DFT-r2SCAN run on Ti4CuGaN2 [#187] finished: N(E) within ~0.2 eV of EF = 0.508 states/eV per atom
DFT (LDA) run on SrPd2P4 (100) surface [#139], 10.3-Å-thick slab (remark: doubtful: it includes the strain energy of another functional's geometry) finished: surface energy γ = 0.84 J/m^2
MACE-MPA-0 (machine-learned potential) run on Ru7Co [#187] finished: elastic stiffness coefficient c44 = 163.1 GPa, VRH Poisson's ratio = 0.251, isotropic aggregate VP = 7.018 km/s, transverse elastic wave velocity in the polycrystal = 4.047 km/s, ΘD (elastic) = 561.0 K
HSE12 run on Sr3IrO6 [P21/c], neutral O vacancy (site 1 of 3), 40-atom cell (remark: not the ground state) finished: theoretical maximum gap around the Fermi energy = 0.945 eV, theoretical energy separation between the highest filled and lowest empty states = 0.945 eV, net spin magnetisation per cell = 10 Bohr magnetons, highest spin magnetic moment among all atomic sites = 1.501 Bohr magnetons
DFT (LDA) run on Ga3N2As [#156], neutral V_N defect (site 3 of 4), 36 atoms per supercell finished: N(E) within ~0.4 eV of EF = 0.164 states/eV per atom
DFT-PBEsol run on SrPtGa3 [#107] finished: elastic stiffness coefficient c33 = 133.6 GPa, elastic stiffness coefficient c44 = 35.44 GPa, VRH Poisson's ratio = 0.318, isotropic aggregate VP = 3.858 km/s, transverse elastic wave velocity in the polycrystal = 1.992 km/s, ΘD (elastic) = 244.4 K
DFT-HSE06 run on K2TlVSe4 [I-42m], (001) surface, 15.3 Å film finished: theoretical energy band gap = 1.94 eV
DFT-r2SCAN run on ScZr2Zn5 (100) surface [#139], 6.6-Å-thick slab finished: surface energy γ = 1.57 J/m^2
DFT-r2SCAN run on paramelaconite (Cu4O3), Br_O defect (site 1 of 2), site fraction 1/12 finished: substitution energy E_sub = 2.85 eV
TASK run on ordered Mg0.75Zn0.25S [#215] finished: theoretical maximum gap around the Fermi energy = 4.873 eV, theoretical energy separation between the highest filled and lowest empty states = 4.873 eV
DFT-r2SCAN run on TiSe (110) surface [#62], 6.0-Å-thick slab finished: mean nearest-neighbour (NN) spacing = 2.481 angstrom, separation of the film's two opposite outermost atomic planes = 6.219 angstrom, shortest interatomic distance d_min = 2.415 angstrom
MS-B86bl run on CSi7 [C2/m], (100) surface, 7.5 Å film (remark: doubtful: it includes the strain energy of another functional's geometry) finished: surface energy γ = -0.20 J/m^2